DFT results

We ran r2SCAN on an O atom (bonded to 3 Ga; 3.06 Å from the defect) at an O vacancy holding two H (charge 0; as two H on metals; the missing O was bonded to 4 Ga; nearest metals Ga at 1.8 Å, Ga at 2.1 Å, Ga at 2.2 Å, Ga at 2.3 Å and Ga at 3.2 Å) in amorphous Ga2O3 (remark: such values missed their lab check; a learned potential made the glass) and found that its quadrupole coupling C_Q of ¹⁷O is 5.15 MHz and its field-gradient asymmetry η is 0.22.

We ran HSE06 on r²SCAN geometries on an O atom (bonded to 2 In and 2 Ga at 1.83 to 2.58 Å) in amorphous indium gallium oxide with an atomic In:Ga ratio of 1:1 (non-defective cell, melt-quench realization 2) (remark: such values missed their lab check; a learned potential made the glass) and found that its quadrupole coupling C_Q of ¹⁷O is 3.91 MHz.